Calculated properties

With WC, we obtain for Pt5La2Si2 (P4/mmm, no. 123) (remark: doubtful) a density of states within about 0.2 eV of the Fermi level of 0.437 states/eV per atom. Calculations on HfZrCdC (Amm2) (+2.25% shear strain between [100] and [010]) with PBEsol yield a density of states within about 0.2 eV of the Fermi level of 0.376 states/eV per atom, an energy relative to the unstrained cell of 2.541 meV/atom and a shear stress of 2.177 GPa. Calculations on LaGa2Sb (P4/mmm) with r2SCAN+SOC yield a density of states within about 0.2 eV of the Fermi level of 0.371 states/eV per atom. Calculations on CuPt5Co4 (P4/mmm, no. 123) (under biaxial strain of +3% in the (001) plane) with GAM yield a density of states within about 0.2 eV of the Fermi level of 1.117 states/eV per atom, a spin polarisation near the Fermi level of -76.56 % and a largest spin moment on one atom of 2.117 μB. Calculations on CdIr7 (Fm-3m, no. 225) (in the Ir7Ga lattice) with HSE06 (remark: doubtful) yield a density of states within about 0.2 eV of the Fermi level of 0.517 states/eV per atom. With optB88-vdW, we obtain for SnAg4 (C2/m, no. 12) (remark: doubtful) a density of states within about 0.2 eV of the Fermi level of 0.267 states/eV per atom. With rSCAN, we obtain for ReMoTa2 (Fm-3m, no. 225) a density of states within about 0.2 eV of the Fermi level of 0.470 states/eV per atom and a mean Fermi velocity of 7.134 10⁵ m/s. With HSE06, we obtain for Hf3ZrSi3Ge (Pm, no. 6) (in the ZrTi3Si3Ge lattice) a density of states within about 0.2 eV of the Fermi level of 0.184 states/eV per atom. Calculations on Pd2Ta (Immm, no. 71) with vdW-DF-cx yield a density of states within about 0.2 eV of the Fermi level of 0.589 states/eV per atom and a mean Fermi velocity of 5.167 10⁵ m/s. With optB88-vdW, we obtain for Nb2Se3 (P21/m) a density of states within about 0.2 eV of the Fermi level of 0.505 states/eV per atom. Calculations on MoTa (Fd-3m, no. 227) with PBEsol+SOC yield a density of states within about 0.2 eV of the Fermi level of 0.707 states/eV per atom. Calculations on CaPdPO6 (P312) with HSE06 (remark: doubtful: the average over energy may be far from the value at the Fermi level itself, and can even change the other way) yield a density of states within about 0.2 eV of the Fermi level of 0.432 states/eV per atom.